DFT results

formula, case, functional, remark, molecular adsorption energy (negative if bound) [eV]
amorphous HfO2 film surface with an areal OH density of 6.7/nm², "HfCl4 adsorbed on a full inhibitor layer of 1,3-dimethylimidazol-2-ylidene (bound by IMe + H* → C5H9N2*; 0.8 per nm²), lateral cell area: 1.19 nm²", r2SCAN+rVV10, not checked against measurements; one patch of a glass that a learned potential made, -3.28